Crystal	System	Theory	Density of states within about 0.4 eV of the Fermi level [states/eV per atom]
Zr3TaSe8	P-for-Se substitution (site 4 of 4) in a sheet, 12.5% P	mBEEF	0.158